DFT results

| formula | case | functional | remark | result |
|---|---|---|---|---|
| V_O near the interface of orthorhombic HfO$_2$ with its (100) face on amorphous SiO$_2$ | 5.7 Å into the orthorhombic HfO2 from interface 2, at a site bonded to 3 Hf | HSE | one site in one model; a metastable level; this method missed its lab check | ε$_{vert}$(0 → -1) − E$_{VBM}$(orthorhombic HfO$_2$) 6.16 eV; structural relaxation energy after vertical charging, q = 0 to q = -1 0.81 eV; ε$_{vert}$(-1 → 0) − E$_{VBM}$(orthorhombic HfO$_2$) 4.42 eV; structural relaxation energy after vertical charging, q = -1 to q = 0 0.93 eV; ΔQ (0/-1) 3.3 amu^½ Å |
| V_O near the interface of orthorhombic HfO$_2$ with its (100) face on amorphous Al$_2$O$_3$ | 0.8 Å into the orthorhombic HfO2 from interface 1, at a site bonded to 1 Al + 2 Hf | HSE | one site in one model; this method missed its lab check | ε$_{vert}$(-1 → -2) − E$_{VBM}$(orthorhombic HfO$_2$) 6.31 eV; structural relaxation energy after vertical charging, q = -1 to q = -2 0.73 eV; ε$_{vert}$(-2 → -1) − E$_{VBM}$(orthorhombic HfO$_2$) 4.76 eV; structural relaxation energy after vertical charging, q = -2 to q = -1 0.82 eV; ΔQ (-1/-2) 3.2 amu^½ Å |